With DFT (PBEsol), we obtain for a random distribution of iron vacancies in FeSi2 [P4/mmm, #123] (19% of Fe sites, equivalent to 6.2 per 100 total lattice sites) a shortest distance from Fe to the nearest Fe of 2.60 Å, a shortest distance from Fe to the nearest Si of 2.29 Å and a shortest distance from Si to the nearest Si of 2.32 Å.